Simulation summary

When TiAl2 [Cmmm] (under biaxial strain of +1.5% in the (100) plane) is calculated with N12, the density of states within about 0.2 eV of the Fermi level is 0.435 states/eV per atom, the energy relative to the unstrained cell is 3.983 meV/atom and the mean in-plane stress, positive in tension is 3.185 GPa.
We ran HSE06+D3(BJ) on IrSe2 [R-3m] (remark: doubtful: the average over energy may be far from the value at the Fermi level itself, and can even change the other way) and found that its density of states within about 0.2 eV of the Fermi level is 0.625 states/eV per atom.
When Hf2VRu [P4/mmm] is calculated with DFT (PBEsol) (remark: not the ground state), the elastic constant C12 is 115.2 GPa, the elastic constant C13 is 120.0 GPa, the elastic constant C33 is 257.4 GPa, the elastic constant C44 is 79.08 GPa, the largest spin moment on one atom is 0.370 μB and the Poisson's ratio (Hill average) is 0.305.
We ran DFT (PBEsol) on K2NbVS4 [P-6m2] and found that its elastic constant C33 is 171.3 GPa, its elastic constant C44 is 46.36 GPa, its Poisson's ratio (Hill average) is 0.231, its longitudinal speed of sound in a polycrystal is 6.090 km/s, its transverse speed of sound in a polycrystal is 3.601 km/s and its elastic Debye temperature is 446.9 K.